First-principles data

- Si (Fd-3m) with C on 0.463% of the Si sites (2.3×10²⁰ cm⁻³), periodic array of neutral dopants, at the undoped r2SCAN lattice, site symmetry -43m: r2SCAN (remark: not checked against measurements) average distance from C to its nearest neighbors 2.017 Å, off-site displacement of the carbon atom 0.00 Å, mean undoped-host bond length at the substitution site 2.357 Å
- Si3Ge (P-4m2) at a substitutional C doping level of 1.5×10²¹/cm³ (12.5% of Ge positions), ordered alloy, periodic dopants (q = 0, site sym. -42m), undoped r2SCAN cell: r2SCAN (remark: not checked against measurements) average distance from C to its nearest neighbors 2.029 Å, off-site displacement of the carbon atom 0.00 Å, mean undoped-host bond length at the substitution site 2.396 Å